DFT results

crystal, system, theory, longest Al-H bond length within the adsorbate [Å]
AlH3(N(CH3)3)* on Al/Ni-terminated NiAl(110) precovered with 3.2 PF3 nm⁻², 0.94 nm² surface supercell, rev-vdW-DF2, 1.85